Simulation summary

We ran LAK on r²SCAN geometries on a Ga atom (bonded to 5 O; 3.66 Å from the defect) at interstitial H (charge +1; as a hydroxyl; nearest metals In at 2.7 Å, In at 2.7 Å, In at 2.7 Å, In at 3.2 Å and In at 3.2 Å) in amorphous mixed oxide of indium, gallium and zinc in the atomic proportions 10:1:1 (remark: such values missed their lab check; a learned potential made the glass; the structure isn't a minimum in HSE06; the sign means little, as η is near 1) and found that its ⁷¹Ga quadrupolar coupling constant C_Q is -15.6 MHz.

When interstitial Na in MgZn7Se8 (F-43m) (an ordered alloy) is calculated with HSE06 + a hydrogenic model with r²SCAN's band mass (remark: a lower state may be missing; the host's gap may be too narrow; this method missed its lab check), the charge-state transition level (+/0) referenced to the VBM is 2.47 eV and the charge-state transition level (+/0) under the CBM is 0.02 eV.

We ran ωB97X-D3(BJ) on the reactant complex of the gas-phase silylation InF3 + SiH2Cl2 → In(SiHCl2)F2 + HF (singlet) and found that its ΔS(298 K, 1 bar) relative to separated reactants is -146.8 J/(mol K), its length of the additional In-Cl bond between the two reactants is 2.56 Å, its In-Cl MBO (additional reactant–reactant bond) is 0.39, its length of the additional F-Si bond between the two reactants is 2.43 Å, its F-Si MBO (additional reactant–reactant bond) is 0.16 and its overall charge on the first reactant's atoms by Hirshfeld (stockholder) partitioning is -0.17 e.

When gaseous CoCp(SMe2) (name: (cyclopentadienyl)(dimethyl sulfide)cobalt) is calculated with G0W0@ωB97X-D3(BJ)//ωB97X-D3(BJ) (remark: not checked against measurements), the negative of the energy of occupied level 13 relative to vacuum, counted from the highest, degenerate levels grouped is 12.3 eV, the negative of the energy of occupied level 14 relative to vacuum, counted from the highest, degenerate levels grouped is 12.3 eV, the negative of the energy of occupied level 15 relative to vacuum, counted from the highest, degenerate levels grouped is 12.8 eV, the negative of the energy of occupied level 16 relative to vacuum, counted from the highest, degenerate levels grouped is 13.0 eV, the negative of the energy of occupied level 17 relative to vacuum, counted from the highest, degenerate levels grouped is 13.0 eV and the negative of the energy of occupied level 18 relative to vacuum, counted from the highest, degenerate levels grouped is 13.4 eV.